Simulation summary

At the r²SCAN+rVV10 shifted to the HSE06 gap level, TlMgTeI [P3m1] shows a static refractive index n(0) of 2.43, a high-frequency dielectric constant of 5.89, a refractive index at a wavelength of 589 nm of 2.64, a long-wavelength birefringence of 0.091, a Δn(589 nm) of 0.113 and a direct absorption onset at α = 1 μm⁻¹ of 3.06 eV.
At the r2SCAN level, Pd5AgAu12 [C2/m] shows a mean atoms-in-molecules (AIM) basin volume for Pd of 15.4 Å³, a mean atoms-in-molecules (AIM) basin volume for Ag of 14.8 Å³ and a mean atoms-in-molecules (AIM) basin volume for Au of 17.4 Å³.
According to r²SCAN+SOC, ordered Cs₁.₅Rb₀.₅AuAs [No. 6] has a valence-band spin-splitting energy of 0.00 meV, a linear spin-splitting coefficient for holes of 0.08 eV Å, a SOC-induced conduction-band spin splitting of 0.00 meV and a spin-splitting coefficient α for conduction electrons of 0.13 eV Å.
At the r2SCAN level, ordered K₀.₂Na₀.₈H [No. 12] shows an E_hull of 26 meV atom⁻¹, an energy of cohesion of 1.95 eV atom⁻¹ and a density of 1.45 g/cm³.
According to r2SCAN, the Pd-Mn-Ga compound Pd₂MnGa [No. 139] has a Ga 4p electron count per atom (filled states) of 2.5 and an occupied Ga 4p band center relative to the Fermi level of -3.74 eV.
At the r2SCAN level, UO₂Cl₂ [No. 62] shows an elastic stiffness constant C11 of 27.7 GPa, an elastic stiffness constant C12 of 12.1 GPa, an elastic stiffness constant C13 of 16.8 GPa, an elastic stiffness constant C22 of 114 GPa, an elastic stiffness constant C23 of 23.0 GPa and an elastic stiffness constant C33 of 42.9 GPa.
At the r²SCAN+U level, Sr₂ScWO₆ (strontium scandium tungsten oxide) [No. 14] shows an average volume per atom of 13.0 Å³ per atom.
At the HSE06 level, RbSnClF₂ [No. 8] shows a theoretical minimum vertical gap between the valence and conduction bands of 4.75 eV, a theoretical band gap with SOC of 4.46 eV and a theoretical lowest direct bandgap including spin-orbit interaction of 4.68 eV.